Calculated properties

| crystal | space group | functional | result |
|---|---|---|---|
| Li8S3O | Pm-3m | AM05 | E_f -1.33 eV per atom |
| Ta5Mo4Pt | P4/mmm, No. 123 | r²SCAN | electronic density of states near the Fermi level (within about 0.2 eV) 0.662 states/eV per atom |